Simulation summary

Task: estimate the SevenNet-l3i5 (machine-learned potential) result for Sn7Pb7Si2 in P3m1 (remark: doubtful: it relaxed to a cell whose proportions differ from the given one's by over 8%).
Answer: formation energy 0.2 eV atom⁻¹

Q: What does SevenNet-l3i5 (machine-learned potential) give for delafossite AgInO2?
A: The formation energy is -1.1 eV atom⁻¹.

Q: What does GGA-PBEsol give for B4C4CaSr in P4/mcc?
A: The formation energy is -0.3 eV atom⁻¹.

Task: estimate the MACE-MPA-0 (machine-learned potential) result for AlCu10Pt in P-62m.
Answer: formation energy -0.1 eV atom⁻¹

Task: estimate the PET-OMat-S (machine-learned potential) result for GaYZn4 in Cmmm.
Answer: formation energy -0.3 eV atom⁻¹

Task: estimate the RPA@r2SCAN result for Al3NbPt2 in P4/mmm.
Answer: formation energy -0.8 eV atom⁻¹

Task: estimate the RPA@r2SCAN result for YSnGe in P63/mmc.
Answer: formation energy -0.4 eV atom⁻¹

Q: What does r2SCAN+rVV10 give for Ge2O6SnZn in R3?
A: The formation energy is -1.7 eV atom⁻¹.